DFT results

A complex of Ga replacing Si and a Cu interstitial in alpha-quartz O₂Si [#154] (charge -1, spin 1/2, about C1 symmetry, nucleus: O with 2 Si at 1.61 to 1.69 Å, 2.77 Å from the atom with the most spin) was studied in HSE06 (remark: this charge is never the stable one), where its isotropic hyperfine parameter a for ¹⁷O equals -94.7 MHz, its uniaxial hyperfine constant b of the oxygen-17 nucleus (A∥ = a + 2b) equals -18.2 MHz, its eQV_zz/h at the ¹⁷O nucleus equals -4.81 MHz, its electric field gradient asymmetry parameter equals 0.34, its integrated spin magnetization in the atom's Voronoi volume equals 0.119 electrons and its s-projected spin magnetization within the atom's PAW sphere equals 0.010 electrons.

Within r²SCAN on HSE06 geometries, a complex of Sc replacing Zr and Ta replacing Zr in monoclinic O₂Zr (charge -1, spin 1/2, about C1 symmetry, nucleus: O with 1 Ta at 2.02 Å and 2 Zr at 2.09 to 2.15 Å, 2.02 Å from the atom with the most spin) is found to have an eQV_zz/h at the ¹⁷O nucleus of -1.39 MHz and an integrated spin magnetization in the atom's Voronoi volume of 0.027 electrons.

A C atom (in C3H9OSi; bonded to 3 H and Si; C-Si 1.86 Å; one of 2 alike) of reacted SiMe3(OH) (split into C3H9OSi (on Hf) and H (on O)) on clean m-HfO₂(-111) (coverage 0.76 per nm²) was studied in PBEsol ΔSCF on r²SCAN+rVV10 geometries (remark: its lab check passed, but had no case like this; other products may be lower), where its C 1s core-level binding energy (CLBE, from the surface's pre-adsorption vacuum level, aligned to one measured peak) equals 288.97 eV.

An O atom (bonded to 1 In and 2 Ga; 3.97 Å from the defect) at interstitial H (charge +1; as a hydroxyl; nearest metals Ga at 2.4 Å, Ga at 2.6 Å, Ga at 2.9 Å, Ga at 2.9 Å and In at 3.1 Å) in amorphous indium-gallium oxide (1:5 In:Ga) was studied in r2SCAN (remark: not checked against measurements; a learned potential made the glass; includes a lasting rearrangement of the glass; without the cell's charged background, about 0.2 eV higher per unit of positive charge; with the core hole its sign may differ), where its initial-state O 1s binding energy relative to the average for oxygen in the defect-free film equals -0.27 eV and its change in the atom's initial-state O 1s binding energy on introducing the defect equals 0.26 eV.

An O atom (neighbours Ga at 1.94 Å (which has 4 O), Ga at 1.97 Å (5 O), Ga at 2.07 Å (5 O); 2.23 Å from the defect) at an O vacancy holding one H (charge +1; as H on metal; the missing O was bonded to 3 Ga; nearest metals Ga at 1.8 Å, Ga at 1.8 Å, Ga at 2.0 Å, Zn at 2.9 Å and Ga at 3.0 Å) in amorphous gallium-zinc oxide (5:1 Ga:Zn) was studied in LAK on r²SCAN geometries (remark: such values missed their lab check; a learned potential made the glass), where its ¹⁷O quadrupole coupling constant (C_Q) equals 6.49 MHz and its quadrupolar asymmetry parameter ηQ equals 0.19.

Within r2SCAN, an In atom (bonded to 6 O; 3.90 Å from the defect) at an O vacancy (charge 0; the missing O was bonded to 1 In and 2 Ga; nearest metals Ga at 1.5 Å, In at 2.1 Å, Ga at 2.1 Å, In at 3.0 Å and In at 3.5 Å) in amorphous In-Ga oxide (In:Ga = 2:1) (remark: not checked against measurements; a learned potential made the glass; with the core hole its sign may differ) is found to have an initial-state In 1s binding energy relative to the average for indium in the defect-free film of -0.11 eV and a change in the atom's initial-state In 1s binding energy on introducing the defect of 0.04 eV.

an orthorhombic (Pca2_1) ZrO₂(111) ferroelectric capacitor with Ru(0001) electrodes at zero bias (6 cation planes thick, hcp Ru strained to fit the film, abrupt single-domain model, polarization counted from cubic fluorite, with 1/2 H added for each outermost cation at its top interface) was studied in LDA on r²SCAN+rVV10 geometries (remark: not checked against measurements; such voltages were far off in lab checks, mostly with the wrong sign), where its internal bias voltage at zero displacement field (top minus bottom electron barrier height) equals -0.03 V.

V_O near the SiO₂/Al₀.₂₅Ga₀.₇₅N interface on the polar faces of Al₀.₂₅Ga₀.₇₅N (1.4 Å into the amorphous SiO2 from interface 2, the N face, (000-1), of Al0.25Ga0.75N against SiO2, at a site bonded to 2 Si) was studied in r2SCAN (remark: one site in one model; a metastable level in HSE06; the same calculation in HSE06 missed its lab check), where its ε(+1/0) − E_VBM, Al₀.₂₅Ga₀.₇₅N equals 0.86 eV.

A surface Mg atom (bonded to 5 O, and to O of the adsorbate; level with the adsorbate-free surface's top heavy atom; one of 3 alike) beside intact adsorbed Mo(CO)6 on bare (100) face of MgO (coverage 0.71 per nm²) was studied in r²SCAN+rVV10 (remark: a bond of the surface opens), where its length of the shortest magnesium–oxygen bond equals 2.09 angstrom, its largest bond length d(Mg–O) equals 2.15 angstrom and its bond length between surface Mg and adsorbate O equals 2.39 angstrom.

Os replacing Sn in rutile O₂Sn (charge +1, spin 3/2, about D2h symmetry, nucleus: Sn with 6 O at 2.05 to 2.12 Å, 3.72 Å from the atom with the most spin, mean of 4 alike) was studied in PBEsol on HSE06 geometries, where its integrated spin magnetization in the atom's Voronoi volume equals 0.004 electrons.

Within DD-r²SCAN, a complex of Al replacing Ga and Zn replacing Ga in GaN (net spin 1 μB at charge 0 and 0 μB at charge -1) (remark: from an extrapolated curve; such values missed their lab check) is found to have a Franck–Condon shift dFC in charge state 0, from the geometry of charge state -1 of 0.48 eV and an electron–phonon coupling strength (Huang–Rhys factor) in charge state 0, from the geometry of charge state -1 of 15.

Within r²SCAN+rVV10, a free-standing (-111) film of 6 cation layers cut from monoclinic (P21/c) HfO2 (with 2 H2O taken up on each face, doped with 1 Ti for Hf per 44 Å² cell, dopants in the outermost cation layer) (remark: not checked against measurements; sensitive to the arrangement of H) is found to have a Δ(E_vac,near − E_vac,far) on doping (faces near to and far from the dopants) of 0.15 eV.

Within r2SCAN, Re on Si's site in Ni2Si [Pnma] is found to have a net Bader charge of rhenium of 0.24 e, a Re site moment, m(Re) of 0 Bohr magnetons, a V_rel of 5.6 Å3, a closest Re-Ni contact of 2.40 angstrom and a closest Re-Si contact of 2.86 angstrom.

A complex of B replacing Al and Mg replacing Al in AlN (charge +1, Cs symmetry, atom: the defect's B, with 3 N as neighbours) was studied in r2SCAN, where its ωE (stiffest axis, all other atoms clamped) equals 888 cm^-1, its Einstein-oscillator wavenumber ν̃_E for one atom vibrating along its second-stiffest axis in an otherwise rigid lattice equals 790 cm^-1 and its Einstein-oscillator wavenumber ν̃_E for one atom vibrating along its axis of smallest force constant in an otherwise rigid lattice equals 650 cm^-1.

Within PBEsol on rescaled r²SCAN geometries, a free-standing 0.94 nm diameter [100] nanowire of Cu3Al [Pmmn] (with the a axis shorter than b, 24 atoms per repeat, as Al6Cu18, 300 K, current along the wire) (remark: not checked against measurements) is found to have a ballistic conductance of 8.56 G₀, a ballistic conductance per unit cross-sectional area of 0.966 ×10¹⁵ S/m², a ballistic conductance per unit area relative to bulk of 0.915 and a fraction of bulk conductivity at the same constant scattering time of 0.829.

the reaction AlH2(iPr-amd)* → AlH(iPr-amd)* + H* on Al/Cu-terminated η2-CuAl(001) (axes b < c < a) (iPr-amd: N,N'-diisopropylacetamidinate) was studied in RPBE//rev-vdW-DF2 (remark: this method puts whole depositions too far uphill), where its reaction energy E_rxn, non-interacting separate adsorbates equals 0.32 eV.

a vacuum-separated ZrO₂ (-111) slab containing 6 cation layers and constructed from the monoclinic structure (space group P21/c) (with 2 H2O taken up on each face, doped with 1 Ti for Zr per 44 Å² cell, dopants in the outermost cation layer) was studied in r²SCAN+rVV10 (remark: not checked against measurements; sensitive to the arrangement of H), where its Δ(E_vac,near − E_vac,far) on doping (faces near to and far from the dopants) equals -0.25 eV.

Within r2SCAN, the 12 O atoms (those within 4 Å of the defect) at interstitial H (charge -1; as H on metal; nearest metals In at 1.8 Å, In at 1.8 Å, In at 3.2 Å, In at 3.5 Å and In at 3.6 Å) in amorphous indium-zinc oxide (2:1 In:Zn) (remark: not checked against measurements; a learned potential made the glass; usually not the lowest form at this charge; includes a lasting rearrangement of the glass; without the cell's charged background, about 0.2 eV higher per unit of positive charge) is found to have an average defect-induced change in the initial-state O 1s binding energy of the same atoms of -0.11 eV.

a bilayer of GaSe-type GaInS2 (S-In-Ga-S from the bottom) on SnSe2 midway between AbC AccA and AbC BaaB stacking (sites lettered from the bottom, anions in capitals, strained to a common lattice) was studied in rev-vdW-DF2 (remark: not checked against measurements), where its potential step ΔV (upper minus lower vacuum) equals 257.3 mV.

a freestanding (111)-oriented ZrO₂ thin film 6 cation layers thick, cut from the ferroelectric orthorhombic Pca2_1 phase (polar axis c, 1×2 cell, with 2 × (OH⁻ added on the positive face and H⁺ added on the negative face), doped with 2 Y for Zr and 1 O vacancy per 92 Å² cell, dopants in the outermost cation layer at the polarization's negative face) was studied in one-shot HSE06 on r²SCAN+rVV10 orbitals and geometries (remark: the same calculation in r2SCAN+rVV10 missed its lab check; includes a lasting rearrangement of the host), where its segregation energy relative to the middle of the film (negative = favorable) equals -1.108 eV per Y.

Vacancy-mediated Ir diffusion in Si₂Zr [#63] (on Zr's site, paired with a vacancy of Zr, axes c < a < b) was studied in PBEsol on r²SCAN geometries (remark: the same calculation in r2SCAN missed its lab check; an upper bound), where its Q at fixed vacancy concentration equals 3.71 eV.

Within PBEsol, perovskite CaTiO₃:Na,Nb (2 Na_Ca + 2 Nb_Ti per 8 f.u.) (one quasi-random cell, stress-free, space group P1, pseudocubic axes a ≤ b ≤ c) (remark: not checked against measurements; the perovskite cell's tilts and polarity may come from its cation order; the cell is polar, so this may be a frozen ferroelectric's response; includes local shifts around the defects) is found to have a P_ion (formal charges) of 18.5 μC/cm².

Within transition-state theory on r²SCAN+rVV10 with PBEsol's prefactor, Fe/Ru(10-10) (single adatom) (remark: this method missed its lab check on barriers; the search for paths was incomplete; the slab's magnetism may be an artefact) is found to have a jump rate per path in the next-easiest direction after the easiest at 25 °C of 8.9e-09 s⁻¹, a jump rate per path in the next-easiest direction after the easiest at 100 °C of 0.00012 s⁻¹, a jump rate per path in the next-easiest direction after the easiest at 250 °C of 5.8 s⁻¹ and a jump rate per path in the next-easiest direction after the easiest at 400 °C of 2300 s⁻¹.

A complex of Ga replacing Hf and Y replacing Hf in HfO₄Zr [#7] (polar orthorhombic phase, Hf and Zr in alternate (001) planes, charge -1, spin 1/2, about C1 symmetry, nucleus: Ga with 6 O at 1.95 to 2.10 Å, part of the defect, 1.95 Å from the atom with the most spin) was studied in HSE06 (remark: a lower, rearranged state exists; the sign means little, as η is near 1), where its ⁶⁹Ga quadrupolar coupling constant CQ equals -13.6 MHz and its electric field gradient asymmetry parameter equals 0.95.

interstitial H in amorphous In-Ga-Zn oxide (In:Ga:Zn = 2:1:1) (mean over sites) was studied in HSE06 + transition-state theory with r²SCAN prefactors (remark: a learned potential made the glass; not checked against measurements; in r2SCAN it would probably ionise first at some sites), where its order of magnitude (log10) of the per-second rate of the lowest-barrier H hop among the metals at 100 °C, charge state -1 equals 2.7.

Within LAK on r²SCAN geometries, an O atom (bonded to 2 Ga and 1 Zn; 2.53 Å from the defect) at an O vacancy (charge +2; the missing O was bonded to 3 Ga; nearest metals Ga at 2.7 Å, Ga at 2.7 Å, Ga at 3.3 Å, Zn at 3.3 Å and Ga at 3.3 Å) in amorphous gallium-zinc oxide (2:1 Ga:Zn) (remark: such values missed their lab check; a learned potential made the glass) is found to have a ¹⁷O quadrupole coupling constant (C_Q) of 3.67 MHz.

The etch step CHF3(g) → CHF2 (on 1 As) + F (on 1 Ga) (CHF3 breaking its C-F bond) on bare (110)-oriented GaAs substrate (1.35 nm² cell) was studied in transition-state theory on RPBE//r²SCAN+rVV10 (remark: not checked against measurements), where its common logarithm of the rate in s⁻¹ per empty site for crossing the barrier from the gas at 1 Torr and 25 °C equals -27.5, its common logarithm of the rate in s⁻¹ per empty site for crossing the barrier from the gas at 1 Torr and 250 °C equals -14.9 and its common logarithm of the rate in s⁻¹ per empty site for crossing the barrier from the gas at 1 Torr and 600 °C equals -8.0.

An O atom (bonded to 1 In and 2 Ga; 1.92 Å from the defect) at interstitial H (charge +1; as a hydroxyl; nearest metals Ga at 2.2 Å, In at 2.6 Å, In at 2.6 Å, In at 2.7 Å and In at 2.7 Å) in amorphous indium-gallium oxide (3:1 In:Ga) was studied in r2SCAN (remark: not checked against measurements; a learned potential made the glass; without the cell's charged background, about 0.2 eV higher per unit of positive charge; with the core hole its sign may differ), where its initial-state O 1s binding energy relative to the average for oxygen in the defect-free film equals 0.11 eV and its change in the atom's initial-state O 1s binding energy on introducing the defect equals 0.26 eV.

Within PBEsol ΔSCF on HSE06 geometries, an Al atom (bonded to 4 O at 1.77 to 1.82 Å; 2.1 Å from the defect's centre; 2.8 Å into the amorphous Al2O3 from the interface) at an O vacancy (charge +2; 3.3 Å into the amorphous Al2O3 from the interface) in a stack of amorphous Al₂O₃ on an amorphous In₃GaZn₂O₈ substrate (remark: atoms' shifts narrowly missed their lab check; one small model of the interface; includes a wider rearrangement of the stack; the frozen core made Al's shifts 12% off in test molecules) is found to have a ΔBE (Al 2p, same atom, with defect minus without) of 0.89 eV, an initial-state Al 2p binding energy shift relative to the same atom in the defect-free structure of 0.89 eV and a final-state contribution to the Al 2p core-level shift relative to the same atom without the defect of 0.00 eV.

An O atom (bonded to 2 In and 2 Ga at 1.91 to 2.32 Å) in amorphous indium-gallium oxide (1:1 In:Ga) (defect-free, quenched sample 8) was studied in HSE06 on r²SCAN geometries (remark: such values missed their lab check; a learned potential made the glass), where its ¹⁷O quadrupole coupling constant (C_Q) equals 3.37 MHz.

Within r2SCAN, AlTi [#123] (L10 structure, in shear on (111) along [11-2], other stresses relaxed) (remark: run without spin, though a magnetic state lies lower at the highest stress; past the first instability in r2SCAN) is found to have an interatomic distance of the Ti-Ti neighbours stretched most by the load at 14% strain in shear of 2.997 angstrom, an interatomic distance of the Ti-Ti neighbours stretched most by the load at 17.5% strain in shear of 3.048 angstrom, an interatomic distance of the Ti-Ti neighbours stretched most by the load at 21% strain in shear of 3.099 angstrom, an interatomic distance of the Ti-Ti neighbours stretched most by the load at 22.8% strain in shear of 3.124 angstrom and an interatomic distance of the Ti-Ti neighbours stretched most by the load at 24.5% strain in shear of 3.147 angstrom.

Within B3LYP-D4/C-PCM, the aqueous cleavage of the Sn-O bond of Sn(CH3)2(OH)-OSn(OH)2CH3 (a cluster model of a tin-oxo resist) by water (3 further explicit waters, in pure water, hydrolysis) (remark: this method missed its lab check; rough, as its top isn't a saddle; the metal has fewer neighbors than in many solids, so may react far more easily than its film; the metal may hold too few waters; ωB97M-V's barriers on metals are below measured ones; forms with a further bridge, which can be much lower, were left out) is found to have a free energy rise between the two structures that determine the ωB97M-V barrier (25 °C) of 18.5 kJ mol⁻¹.